Simulation summary

DFT-PBEsol gives ordered Cd$_{0.75}$Zn$_{0.25}$S$_{0.5}$Se$_{0.5}$ [#160] (+3% biaxial strain in the (11-20) plane, other dimensions held) a nearest-neighbor distance averaged over all atoms of 2.533 Å, a shortest bond length from Se to its first coordination sphere of 2.640 Å and a maximum first-shell Se–neighbour separation r$_{max}$ of 2.689 Å. DFT-PBE gives alpha-gallium orthophosphate [#152] (+1.5% shear strain between [1-100] and [0001]) a nearest-neighbor distance averaged over all atoms of 1.596 Å, a shortest bond length from Ga to its first coordination sphere of 1.838 Å and a maximum first-shell Ga–neighbour separation r$_{max}$ of 1.849 Å. DFT-PBEsol predicts that Ru$_7$Ir$_3$ intermetallic [#156] (+2.25% shear strain between [11-20] and [1-100]) has a nearest-neighbor distance averaged over all atoms of 2.626 Å, a shortest bond length from Ru to its first coordination sphere of 2.592 Å and a maximum first-shell Ru–neighbour separation r$_{max}$ of 2.727 Å. DFT-PBEsol predicts that ordered Hg$_{0.2}$Zn$_{0.8}$S [#160] (+2.4% shear strain between [0001] and [11-20]) has a nearest-neighbor distance averaged over all atoms of 2.336 Å, a shortest bond length from S to its first coordination sphere of 2.304 Å and a maximum first-shell S–neighbour separation r$_{max}$ of 2.503 Å. DFT-PBEsol predicts that rubidium yttrium titanium oxide (RbYTiO$_4$) [#107] (on the lattice of RbLaTiO4) has a nearest-neighbor distance averaged over all atoms of 2.165 Å and a ⟨d⟩ from the Y site to its 8 NNs of 2.508 Å. DFT (r2SCAN) predicts that Y2Sc3Al2InN8 [Pmm2] (+5.4% shear strain between [100] and [010]) has a nearest-neighbor distance averaged over all atoms of 2.190 Å, a shortest bond length from Y to its first coordination sphere of 2.281 Å and a maximum first-shell Y–neighbour separation r$_{max}$ of 2.480 Å. DFT-PBEsol gives NbV intermetallic [#221] (on the lattice of NbW) a nearest-neighbor distance averaged over all atoms of 2.775 Å and a ⟨d⟩ from the V site to its 8 NNs of 2.775 Å. DFT-PBE predicts that AlNb intermetallic [#123] (on the lattice of AlMn) has a nearest-neighbor distance averaged over all atoms of 2.615 Å and a ⟨d⟩ from the Nb site to its 12 NNs of 2.660 Å. DFT (LDA) gives Cd3SeTe2 [P3m1] (-3.6% uniaxial strain along [0001], other dimensions held) a nearest-neighbor distance averaged over all atoms of 2.664 Å, a shortest bond length from Se to its first coordination sphere of 2.579 Å and a maximum first-shell Se–neighbour separation r$_{max}$ of 2.643 Å. DFT-PBEsol predicts that ordered CdS$_{0.6}$Se$_{0.4}$ [#160] (-1.5% biaxial strain in the (11-20) plane, other dimensions held) has a nearest-neighbor distance averaged over all atoms of 2.517 Å, a shortest bond length from Se to its first coordination sphere of 2.581 Å and a maximum first-shell Se–neighbour separation r$_{max}$ of 2.607 Å. DFT-PBEsol predicts that Cu$_2$FeSiTe$_4$ [#42] (+1.6% biaxial strain in the (001) plane, other dimensions held) has a nearest-neighbor distance averaged over all atoms of 2.562 Å, a shortest bond length from Cu to its first coordination sphere of 2.552 Å and a maximum first-shell Cu–neighbour separation r$_{max}$ of 2.557 Å. DFT-PBE predicts that lanthanum yttrium nitride (LaYN$_2$) [#12] (+0.75% shear strain between [010] and [001]) has a nearest-neighbor distance averaged over all atoms of 2.483 Å, a shortest bond length from La to its first coordination sphere of 2.538 Å and a maximum first-shell La–neighbour separation r$_{max}$ of 2.680 Å. DFT (r2SCAN) gives ordered TiW$_{0.5}$Mo$_{0.5}$C$_2$ [#12] (+3% biaxial strain in the (001) plane, other dimensions held) a nearest-neighbor distance averaged over all atoms of 2.180 Å, a shortest bond length from Ti to its first coordination sphere of 2.173 Å and a maximum first-shell Ti–neighbour separation r$_{max}$ of 2.230 Å. DFT-PBEsol gives wurtzite AlN [P63mc] (+1% biaxial strain in the (0001) plane, other dimensions held) a nearest-neighbor distance averaged over all atoms of 1.906 Å, a shortest bond length from Al to its first coordination sphere of 1.906 Å and a maximum first-shell Al–neighbour separation r$_{max}$ of 1.912 Å. DFT-PBE gives a two-dimensional (2D) nanosheet of ZrSn$_3$S$_7$Se a nearest-neighbor distance averaged over all atoms of 2.568 Å, a distance between the outermost atomic planes of 3.124 Å, a lattice parameter a of 7.452 Å, a cell parameter along the b axis of 12.92 Å and a ⟨d⟩ from the Zr site to its 6 NNs of 2.627 Å. DFT-PBE predicts that Zn$_7$S$_2$Se$_5$ [#160] (+2.25% uniaxial strain along [0001], other dimensions held) has a nearest-neighbor distance averaged over all atoms of 2.450 Å, a shortest bond length from Zn to its first coordination sphere of 2.388 Å and a maximum first-shell Zn–neighbour separation r$_{max}$ of 2.522 Å. DFT-PBE gives ordered Al$_{1.5}$Ga$_{0.5}$NAs [#42] (+1.5% shear strain between [001] and [010]) a nearest-neighbor distance averaged over all atoms of 2.106 Å, a shortest bond length from Ga to its first coordination sphere of 2.162 Å and a maximum first-shell Ga–neighbour separation r$_{max}$ of 2.394 Å. DFT (r2SCAN) gives C15 ZrMo$_2$ (+1.6% uniaxial strain along [110], other dimensions held) a nearest-neighbor distance averaged over all atoms of 2.844 Å, a shortest bond length from Zr to its first coordination sphere of 3.148 Å and a maximum first-shell Zr–neighbour separation r$_{max}$ of 3.322 Å. DFT-PBEsol predicts that a two-dimensional (2D) nanosheet of gallium(II) selenide (-1.2% biaxial strain in its plane) has a nearest-neighbor distance averaged over all atoms of 2.438 Å, a distance between the outermost atomic planes of 4.820 Å, a shortest bond length from Se to its first coordination sphere of 2.446 Å and a maximum first-shell Se–neighbour separation r$_{max}$ of 2.446 Å. DFT (r2SCAN) predicts that MoPtNiAl$_3$ intermetallic [#38] (on the lattice of CoPtNiAl3) has a nearest-neighbor distance averaged over all atoms of 2.485 Å and a ⟨d⟩ from the Mo site to its 8 NNs of 2.562 Å. DFT-PBEsol gives LiInSe2 [Pna21] (-3% biaxial strain in the (010) plane, other dimensions held) a nearest-neighbor distance averaged over all atoms of 2.480 Å, a shortest bond length from In to its first coordination sphere of 2.563 Å and a maximum first-shell In–neighbour separation r$_{max}$ of 2.570 Å. DFT-PBE gives hafnium titanium niobium nitride (Hf$_2$Ti$_2$NbN$_5$) [#160] (+1% biaxial strain in the (0001) plane, other dimensions held) a nearest-neighbor distance averaged over all atoms of 2.205 Å, a shortest bond length from Hf to its first coordination sphere of 2.218 Å and a maximum first-shell Hf–neighbour separation r$_{max}$ of 2.269 Å. DFT-PBE predicts that ordered Cd$_{0.5}$Zn$_{0.5}$SnO$_3$ [#146] (on the lattice of MgZnSn2O6) has a nearest-neighbor distance averaged over all atoms of 2.045 Å and a ⟨d⟩ from the Cd site to its 6 NNs of 2.309 Å. DFT-PBE predicts that NbCrCN [P3m1] (on the lattice of NbWCN) (remark: doubtful) has a nearest-neighbor distance averaged over all atoms of 2.172 Å and a ⟨d⟩ from the Cr site to its 6 NNs of 2.143 Å.